{"formula": "AgLiO4W", "sg": "#5", "case": "ordered, space group C2", "xc": "DFT-PBEsol", "energy relative to the I-4 ordering [meV per atom]": 258.4}